First-principles data

crystal & symmetry & method & result \\
\hline
C30H34Co2N4O8 & P-1 & HSE06 & computed least direct gap 3.73 eV \\
MnFeRuSi & F4̄3m & r2SCAN & permittivity at 633 nm (ε1) 12; permittivity at 633 nm (ε2) 23 \\
Mg₂Pd₈Sn & C2/m & r2SCAN & permittivity at 633 nm (ε1) -7.5; permittivity at 633 nm (ε2) 18 \\
MgRuO₄ & P2/c & r2SCAN & electron density of states mass 3.0 m_e; effective density of conduction states at 300 K 1.3e+20 per cm³; distance to the next conduction band of its spin 0.10 eV; hole mass 7.1 m_e; hole density of states mass 7.6 m_e; effective density of valence states at 300 K 5.2e+20 per cm³ \\
K₂TaO₃F & I4mm & HSE06 & computed band gap 3.84 eV \\
Na3Tl3SrI8 & R-3m & r2SCAN+rVV10 & computed least direct gap with spin-orbit coupling 3.08 eV \\
Zr2TiNb & Fm-3m & r2SCAN & absorption of a small sphere in water (400 to 700 nm) 16 μm²/μm³; absorption of a small sphere in water (700 to 1350 nm) 5.9 μm²/μm³ \\
Sc₅Ga₂As & Amm2 & r2SCAN & elastic constant (C11) 135 GPa; elastic constant (C12) 40.6 GPa; elastic constant (C13) 36.0 GPa; elastic constant (C22) 188 GPa; elastic constant (C23) 44.6 GPa; elastic constant (C33) 196 GPa \\
HfMnSb₂ & P3̄m1 & r2SCAN & unscreened plasma energy of free electrons 4.41 eV; least unscreened plasma energy over polarisations 4.29 eV; lowest plasmon 16.84 eV; sunlight absorbed by an opaque piece 50 %; daylight through a 10 nm film 30 %; width of hyperbolic range 0.00 eV \\
Ag₂SnBi & P4/mmm & r2SCAN & absorption of a small sphere in water (400 to 700 nm) 14 μm²/μm³; absorption of a small sphere in water (700 to 1350 nm) 2.8 μm²/μm³ \\
MgZr4InN2 & P-6m2 & r2SCAN & mean Bader charge (Mg) 1.14 e; mean Bader charge (Zr) 1.09 e; mean Bader charge (In) -0.96 e \\
IrPt₂Au & R3̄m & r2SCAN & interband ε2 (3 eV) 13; interband ε2 (5 eV) 4.8 \\
BaEu2PtO5 & P-4b2 & r2SCAN & reflectance (450 nm) 14 %; reflectance (550 nm) 14 %; reflectance (633 nm) 14 %; reflectance (650 nm) 13 % \\
Gd₂Cu₂O₂TeS & P4mm & r2SCAN & effective density of valence states at 300 K 9.3e+19 per cm³; distance to the next valence band of its spin 0.00 eV; distance to the valence top of the other spin 0.01 eV \\
La8IrIn2 & C2/m & r2SCAN & bulk modulus 43 GPa \\
Hf2CoIr & P4/mmm & r2SCAN & sizes of spin moments (with spin-orbit coupling, Co) 1.63 μB; sizes of spin moments (with spin-orbit coupling, Ir) 0.20 μB; net spin moment (with spin-orbit coupling) 0.17 μB per formula unit \\